InGaZnO4 (amorphous, quench rate = 270 K/ps), Ga atom (bonded to 4 O; 3.19 Å from the defect) at an O vacancy (charge 0; the missing O was bonded to 2 In and 1 Zn; nearest metals Zn at 1.7 Å, In at 1.8 Å, In at 2.3 Å, Ga at 3.2 Å and Ga at 3.2 Å) | LAK on r2SCAN geometries (remark: such values missed their lab check; a learned potential made the glass) | ⁷¹Ga quadrupolar coupling constant C_Q: -14.6 MHz